[r²SCAN with HSE06 band edges] monoclinic Y₄Al₂O₉, Y self-interstitial, defect formation energy minimized over growth conditions: formation energy at the VBM for charge state +1 = 0.20 eV
[r²SCAN+rVV10] hexagonal CuS(0001)/tetragonal Bi₂O₂Se(101) junction: shortest interfacial contact distance = 2.01 Å, interface dipole potential = 1.16 eV
[DFT (r2SCAN)] Ca1 Cs4 F5 (I4/m): occupation n_5p per Cs atom = 5.9, occupied Cs 5p band center relative to the valence band maximum = -10.81 eV, occupation n_2p per F atom = 5.8, occupied F 2p band center relative to the valence band maximum = -6.31 eV
[DFT (r2SCAN)] Al3 Hf2 Ir1 (P6₃/mmc): hafnium electric field gradient (Vzz) = 0.86 ×10²¹ V/m², asymmetry parameter of the electric field gradient at Hf = 0.00, absolute value of the nuclear quadrupole coupling constant of hafnium = 69.7 MHz, highest nuclear quadrupole resonance frequency of hafnium = 14.9 MHz, iridium electric field gradient (Vzz) = 7.32 ×10²¹ V/m², asymmetry parameter of the electric field gradient at Ir = 0.00
[r²SCAN+rVV10] As4 Cd1 In4 S1 (R3m): root-mean-square displacement of Cd along one axis at 0 K = 0.047 Å, root-mean-square displacement of In along one axis at 0 K = 0.042 Å, root-mean-square displacement of As along one axis at 0 K = 0.044 Å, root-mean-square displacement of S along one axis at 0 K = 0.054 Å
[DFT (r2SCAN)] Al1 Ca1 Mg1 Pt2 (I4̄m2): platinum electric field gradient (Vzz) = -23.2 ×10²¹ V/m², asymmetry parameter of the electric field gradient at Pt = 0.49
[r²SCAN with HSE06 band edges] CNAS (Ca₃Al₃NbSi₂O₁₄), W on the Nb site: (0/+) thermodynamic transition level above the valence band edge = 4.22 eV, (0/+) thermodynamic transition level below the conduction band edge = 1.38 eV, (-/0) thermodynamic transition level above the valence band edge = 5.01 eV, (-/0) thermodynamic transition level below the conduction band edge = 0.58 eV
[HSE06+SOC] Ca2 O8 Sn3 (C2/m), hole-type charge carriers (remark: The holes are so heavy that they may hop rather than move in bands, which the calculation assumes): (S²σ/τ)_max at T = 300 K = 16 ×10¹⁰ W/(m K² s), (S²σ/τ)_max at T = 600 K = 21 ×10¹⁰ W/(m K² s), (S²σ/τ)_max at T = 900 K = 22 ×10¹⁰ W/(m K² s)
[r²SCAN+rVV10] P-43m Cu3NbS4(100) on P42/nmc Zn3P2(001): interface separation energy = 0.60 J/m2, interface dipole potential = 0.34 eV
[r²SCAN with HSE06 band edges] Hf3O3N2 (Cm), Cl on O's site, site 2a at 0.81 0 0.32: (-/0) thermodynamic transition level below the conduction band edge = 0.76 eV
[r²SCAN with HSE06 band edges] ordered Hf₀.₅Zr₀.₅O₂ (P4̄m2), Gd on the Zr site, defect formation energy minimized over growth conditions (remark: further charges may be stable): defect formation enthalpy with the Fermi energy at midgap = -0.27 eV
[r²SCAN+SOC] Al2 Au1 Fe1 (P4/mmm): Fe orbital moment for magnetization along the c axis = 0.031 μ_B, Au orbital moment for magnetization along the c axis = 0.005 μ_B, iron orbital moment m_orb for S ∥ a = 0.037 μ_B, gold orbital moment m_orb for S ∥ a = 0.012 μ_B
[DFT (r2SCAN)] Cu4 Ir1 Zn1 (Cmmm): iridium electric field gradient (Vzz) = -9.30 ×10²¹ V/m², asymmetry parameter of the electric field gradient at Ir = 0.21, absolute value of the nuclear quadrupole coupling constant of iridium = 184 MHz, highest nuclear quadrupole resonance frequency of iridium = 92.5 MHz
[DFT (r2SCAN)] Au1 Pd1 Y2 (P4/mmm), 197Au Mössbauer resonance: nuclear quadrupole splitting of Au = -0.11 mm/s
[r²SCAN+U] Bi2MnTeO8 (C2/m): mean net atomic charge of Bi from Bader analysis = 2.17 e, mean net atomic charge of Mn from Bader analysis = 1.82 e, mean net atomic charge of Te from Bader analysis = 3.40 e, mean net atomic charge of O from Bader analysis = -1.20 e
[r²SCAN+rVV10 with HSE06 band edges] Ba4 O3 (P4̄3m), N on the O site, defect formation energy minimized over growth conditions: formation energy at the VBM for charge state 0 = 0.52 eV, formation energy at the VBM for charge state -1 = 0.55 eV